{"compound": "Ca3SbN", "space_group": "Pm-3m", "method": "r²SCANh", "theoretical band gap Eg [eV]": 1.2}
{"compound": "Sb3PTe6", "space_group": "P21/m", "method": "HSE06+D3", "theoretical band gap Eg [eV]": 0.0}
{"compound": "AgSbTe", "space_group": "Pnma", "method": "HSE06", "remark": "without spin-orbit coupling", "theoretical band gap Eg [eV]": 0.1}
{"compound": "Mg7In8MoF40", "space_group": "P-1", "method": "HSE06", "theoretical band gap Eg [eV]": 0.0}
{"compound": "scheelite gadolinium orthovanadate", "method": "r²SCAN+U", "theoretical band gap Eg [eV]": 3.3}
{"compound": "CdGa4Sb4Se", "space_group": "R3m", "method": "HSE06", "theoretical band gap Eg [eV]": 0.8}
{"compound": "Magnéli phase tetravanadium heptoxide", "experiment": "band gap 0.15 eV", "method": "r²SCAN+U", "theoretical band gap Eg [eV]": 0.3}
{"compound": "Ag2SnSe2S", "space_group": "Cmc21", "method": "HSE06", "theoretical band gap Eg [eV]": 0.8}